Computed values

## Cs3NbPo4 [I-43m]
r2SCAN+rVV10 results
formation energy relative to the convex hull: 34 meV per atom
cohesive energy: 3.12 eV per atom
D_calc: 5.62 g/cm3
formation enthalpy with spin-orbit coupling: -0.688 eV per atom

## monoclinic PtO(PO4) [C2/c, monoclinic]
r2SCAN results
elastic tensor component C44: 41.1 GPa
elastic tensor component C55: 139 GPa
elastic tensor component C66: 47.1 GPa
elastic tensor component C15: 98.9 GPa
elastic tensor component C25: -5.0 GPa
elastic tensor component C35: -19.0 GPa